a zircon-type CrO₄Tb(1 0 1) slab (O termination above CrO and O) was studied in DFT-r2SCAN, where its displacement of surface oxygen atoms away from the middle of the slab equals -0.06 angstrom.
A nitrogen vacancy in BBa₂FN₂ (space group #62) (Wyckoff position 4c at (0.31, 0.25, 0.74), growth conditions giving the defect its lowest formation energy) was studied in r²SCAN with HSE06 band edges, where its E_f(q = +1, EF = E_VBM) equals -1.75 eV.
Within DFT-HSE06, a phosphorus antisite on the sulfur site in InPSZn (space group #160) is found to have a (0/-) level relative to the valence band maximum of 0.05 eV and a (0/-) level's depth below the conduction band minimum of 1.64 eV.
A random alloy of Ge0.75Mg0.25Se (space group Immm) was studied in r²SCAN+rVV10 (remark: The cell didn't keep the structure that is given, since the atoms of one kind of site moved 0.13 Å together, so its values are those of a distorted form; The semilocal gap was 0.16 eV narrower at other k-points than at the end members' valleys, so the gap is too wide by about that), where its volume equals 22.2 Å3/atom.